Within GGA-PBEsol, tetragonal La5SiTe4 [I4/m] is found to have a formation energy of -1.45 eV/atom.

Within LDA, Cs2TlVSe4 [I-42m] (remark: doubtful: it includes the strain energy of another functional's geometry) is found to have a formation energy of -0.84 eV/atom.

Ti3VAl2N2 [P3m1] was studied in HSE (remark: doubtful: it includes the strain energy of another functional's geometry), where its formation energy equals -1.16 eV/atom.

Within MACE-MPA-0 (machine-learned potential), triclinic La4AlGa3O12 [P-1] is found to have a formation energy of -2.99 eV/atom.

Pd2Au2Cu [C2/m] was studied in HSE (remark: doubtful: it includes the strain energy of another functional's geometry), where its formation energy equals -0.16 eV/atom.

hexagonal LaGd3Cd12 [P-6m2] was studied in GGA-PBEsol, where its formation energy equals -0.30 eV/atom.

Within SevenNet-l3i5 (machine-learned potential), monoclinic Mg2GeSi2O8 [C2/m] is found to have a formation energy of -2.43 eV/atom.

Within optPBE-vdW, orthorhombic YWN3 [Ama2] (remark: doubtful: it includes the strain energy of another functional's geometry) is found to have a formation energy of -1.14 eV/atom.

Within GGA-PBEsol, rhombohedral BaSrPbV2O8 [R3m] is found to have a formation energy of -2.60 eV/atom.

Ru2Rh3Pt2 [C2/m] was studied in r²SCAN, where its formation energy equals 0.00 eV/atom.

Within LDA+SOC, tetragonal CaGa3Al [I4mm] (remark: doubtful: it includes the strain energy of another functional's geometry) is found to have a formation energy of -0.36 eV/atom.

Experiment gives CuInSe2 (I-42d) a formation enthalpy of -200 kJ/mol. α-CuInSe2 was studied in HSE, where its formation energy equals -0.60 eV/atom.

Within r2SCAN+D3(BJ), monoclinic Mo2W2ReS9Te [Cm] is found to have a formation energy of -0.81 eV/atom.

cubic RhCoZnSn [F-43m] was studied in MACE-MPA-0 (machine-learned potential), where its formation energy equals -0.24 eV/atom.

Within optB88-vdW, tetragonal Mn2Au3Al [P4mm] (remark: doubtful: it includes the strain energy of another functional's geometry) is found to have a formation energy of -0.11 eV/atom.

tetragonal ZnHfN2 [I-42d] was studied in MACE-MPA-0 (machine-learned potential), where its formation energy equals -0.96 eV/atom.

Within rVV10, a sheet of Na2H6PtO6 [P-3] (1 layer) is found to have a formation energy of -1.12 eV/atom.

Within vdW-DF2, tetragonal Cu8P [I4/mmm] (remark: doubtful: it includes the strain energy of another functional's geometry) is found to have a formation energy of 0.17 eV/atom.

monoclinic IrNiCu2Ag3 [Cm] was studied in MACE-MPA-0 (machine-learned potential), where its formation energy equals 0.25 eV/atom.

Within r²SCAN, BaAg2SnTe3Se [P1] is found to have a formation energy of -0.71 eV/atom.

As measured, GeSe2 (phase not stated) has a formation enthalpy of -90 kJ/mol (298 K). GeSe2 [P41212] was studied in GGA-PBEsol, where its formation energy equals -0.17 eV/atom.

Within LDA, a free-standing 2D crystal of BiSbSTe2 (remark: doubtful: it includes the strain energy of another functional's geometry) is found to have a formation energy of -0.19 eV/atom.

Within GAM, Ag2SnTe3 [Cmc21] (remark: doubtful: it includes the strain energy of another functional's geometry) is found to have a formation energy of -0.10 eV/atom.

Within optB86b-vdW, monoclinic Cu4SnSiS6 [Cm] (remark: doubtful: it includes the strain energy of another functional's geometry) is found to have a formation energy of -0.49 eV/atom.

K3ScH2F4 [C2/m] was studied in GGA-PBEsol, where its formation energy equals -2.31 eV/atom.

Within PET-OMat-S (machine-learned potential), monoclinic SrCa2Zn5Ga4 [C2] is found to have a formation energy of -0.32 eV/atom.

Within SOGGA, tetragonal RaZnPF [P4/nmm] (remark: doubtful: it includes the strain energy of another functional's geometry) is found to have a formation energy of -1.79 eV/atom.

Within TM, TiAgCuAl [P4mm] (remark: doubtful: it includes the strain energy of another functional's geometry) is found to have a formation energy of -0.15 eV/atom.

Within r²SCAN, hexagonal TaNbN2 [P-62m] is found to have a formation energy of -1.34 eV/atom.

trigonal Ba3ScTi2O9 [P-3m1] was studied in rMS-RPBEl (remark: doubtful), where its formation energy equals -2.91 eV/atom.

orthorhombic MoPt5 [Cmmm] was studied in TM (remark: doubtful: it includes the strain energy of another functional's geometry), where its formation energy equals -0.19 eV/atom.

Within r²SCAN, monoclinic Hf2Ta3NbW2Si4 [Pm] is found to have a formation energy of -0.52 eV/atom.